Computed values

At the DFT (r2SCAN) level, Ti2Os3Ge (P-3m1) shows a bulk modulus of 272 GPa.

At the hybrid DFT (HSE06) level, Sr2Ca2Ru2O9 (P321) shows a volume of 13.7 Å³ per atom.

At the the study of a defect in HSE06 (in r²SCAN+rVV10's lattice) level, Sn on Ga's site in BiGa2AsO6 (R3) shows a dopant donor level below the conduction-band bottom, by HSE06 of 1.08 eV, a defect's acceptor level by HSE06, above the valence-band top of 3.45 eV and a defect's deepest level by HSE06, from the nearer band edge of 1.08 eV.

At the DFT (r2SCAN) level, tetragonal ScMn2Co2Ni2SnSb2 (#119) shows a volume of 16.1 Å³ per atom.

According to DFT (r2SCAN), an orthorhombic SrGa2SeS3(311) slab (#70) has a surface energy of 0.49 J/m².

At the DFT (r2SCAN) level, hexagonal Cs2Ni3C14Bi4 (#175) (remark: the magnetic order is undecided) shows a largest atomic moment of 0.66 μB, a magnetisation of 0.05 T, a size of the spin polarisation at Fermi level of 9 % and a lead of parallel spins over the best other order of 0.0 meV per magnetic atom.

At the r²SCAN+U level, Co2O3 (Pbcn) shows a density of 6.70 g/cm³ and an energy above competing phases of 93 meV/atom. As measured, Co2O3 (hexagonal) has a density of 5.18 g/cm³.

According to the study of a defect (r²SCAN, along one configuration coordinate), a carbon-on-nitrogen substitution in cubic GaAlN2 (#216) has a width of the defect's emission band at half its height, at 300 K of 0.47 eV and a defect's Huang-Rhys factor of 7.3.

At the r²SCAN+rVV10 level, RaHgTe2 (I4/mcm) shows a shear modulus of 22 GPa and a Young's modulus of 54 GPa.

At the DFT (r2SCAN) level, La3Ir2O (C2/c) shows an energy of formation of -1.49 eV per atom.

According to r²SCAN+rVV10, hexagonal InGaSe2 (#186) has an energy of formation of -0.64 eV per atom.

At the DFT (r2SCAN) level, tetragonal Ta8SbSe (#131) shows a bulk modulus of 194 GPa.

At the HSE06 with spin-orbit coupling where it matters, over all directions level, orthorhombic PoO(TeO3) (#46) shows a mean electron mass of 0.66 electron masses.

According to DFT (r2SCAN), Fe3GaB4 (Pmmm) has a net moment of 0.68 μB per atom.

At the r²SCAN+rVV10 level, orthorhombic Ba5Bi2O2 (#62) shows an energy of formation of -1.93 eV per atom.

At the DFT (r2SCAN) level, orthorhombic rhodium phosphate (#74) shows a theoretical band gap of 1.51 eV.

According to DFT (r2SCAN), a trigonal InAl4(0001) slab (#147) has a work function of 4.00 eV.

According to hybrid DFT (HSE06), PbS (C2/c) has a theoretical band gap of 1.63 eV. As measured, PbS (Fm-3m) has a band gap of 0.42 eV (300 K).

At the DFT (r2SCAN) level, monoclinic K3InO3 (#12) shows a net moment of 0.00 μB per atom.

According to r²SCAN+rVV10, an orthorhombic K2In(HF2)S2(510) slab (#20) has a surface energy of 0.48 J/m².

According to DFT (r2SCAN), cubic Ta2W7 (#229) (ISPIN = 1) has an energy of formation of -0.09 eV per atom.

At the DFT (r2SCAN) level, orthorhombic LaIr2InN (#63) shows a bulk modulus of 140 GPa.

According to DFT (r2SCAN), a cubic MgPtTe(210) slab (#216) has a work function of 4.01 eV.

According to r²SCAN+rVV10, CaMg2Mn2(CN2)5 (P-1) has a density of 2.87 g/cm³, an energy above competing phases of 14 meV/atom and a cohesive energy of 5.62 eV/atom.